Computed values

Compound; System; Theory; Remark; Result
otherwise adsorbate-free InN(10-10) surface; "reaction In(CH3)2* + H* → InCH3* + CH4(g) (elimination from an adsorbed fragment; the group's CH3 leaves with the other site's H) at two bonded surface atoms (In-H and N-In(CH3)2), surface cell area 1.61 nm²"; HSE06-D3(BJ)//r2SCAN+rVV10; "not checked against measurements; the initial surface has a lower form; the surface rearranged as it relaxed"; "reaction energy with products at infinite separation 0.08 eV; surface reaction energy excluding product desorption -0.21 eV"
elementary step Ni(cyclo[CCHCHCHCH])(CH2CHCH2)* → Ni(CH2CHCH2)* + cyclo[CCHCHCHCH]* over Ni2Al3(10-11) with Al termination; -; r2SCAN+rVV10//rev-vdW-DF2; "this method puts whole depositions too far uphill; an adsorbate's ring lies on the surface, and has nearly left its metal"; ΔE of reaction with adsorbates at infinite separation -0.23 eV
cleavage of CHCNH2* into CHCNH* and H* on Al/Cu-terminated η2-CuAl(001) (setting with b shortest and a longest); -; r2SCAN+rVV10//rev-vdW-DF2; not checked against measurements; ΔE of reaction with adsorbates at infinite separation 0.03 eV
N2* → 2 N* on the Al-terminated (100) surface of NiAl; -; r2SCAN+rVV10//rev-vdW-DF2; not checked against measurements; ΔE of reaction with adsorbates at infinite separation -2.23 eV
MeCp–SiH3 bond breaking, cyclo[C(CH3)(SiH3)CHCHCHCH]* → (MeCp)* + SiH3*, on Si-terminated HfSi (210) (lattice parameters b < c < a); -; r2SCAN+rVV10//rev-vdW-DF2; not checked against measurements; ΔE of reaction with adsorbates at infinite separation -0.79 eV
cyclo[CH2CH2CH2CH2CH2]* + * → cyclo[CH2CH2CH2CH2CH]* + H* over Rh(100); -; r2SCAN+rVV10//rev-vdW-DF2; not checked against measurements; ΔE of reaction with adsorbates at infinite separation -0.23 eV
hydroxylated TiO2 (anatase) (001), 4.7 terminal OH/nm^2; "reaction O-Ti(NMe2)3* + O → O-Ti(NMe2)2(NMeCH2)* + OH (hydrogen abstraction by a radical; following O-H* + Ti(NMe2)4 → O-Ti(NMe2)3* + HNMe2; the grafted Ti is bonded to one O of the surface), surface cell area 1.28 nm²"; RPBE//r2SCAN+rVV10; "not checked against measurements; its electronic state is in doubt; the starting surface has a lower form"; reaction energy from separated reactants to separated products -1.14 eV
the reaction HI* → H* + I* on Mo(110) precovered with 2.9 (CH3)3CN per nm²; 1.75 nm² cell; optB88-vdW//rev-vdW-DF2; not checked against measurements; ΔE of reaction with adsorbates at infinite separation -2.60 eV
SiH2I2* → SiHI2* + H* on Ni/Si-terminated NiSi(111) with 1.9 acac per nm²; 1.54 nm² cell, acac: acetylacetonate; rev-vdW-DF2; not checked against measurements; ΔE of reaction with adsorbates at infinite separation -1.09 eV
Si3H8* → SiH3SiH2* + SiH3* on iPr-amd-precovered (1.3 nm⁻²) Co/Si-terminated CoSi(100); 1.56 nm² cell, iPr-amd: N,N'-diisopropylacetamidinate; optB88-vdW//rev-vdW-DF2; "not checked against measurements; an adsorbate has partly split; an adsorbed state may be short-lived; it may split as it lands"; ΔE of reaction with adsorbates at infinite separation -0.73 eV
bare (0001) surface of β-Si3N4; etch step CHF3(g) → CHF (on 1 N) + 2 F (each on 1 Si), with the surface's Si-N parted, and Si-N and Si-N formed (CHF3 breaking its C-F bond), 1.50 nm² supercell; r2SCAN+rVV10; "not checked against measurements; the surface is metastable, as it has a lower form"; reaction energy from separated reactants to product -5.60 eV
loss of one O atom from adsorbed CHCHCO to the Ir(100) surface, leaving CHCHC* and O*; -; optB88-vdW//rev-vdW-DF2; not checked against measurements; ΔE of reaction with adsorbates at infinite separation 0.09 eV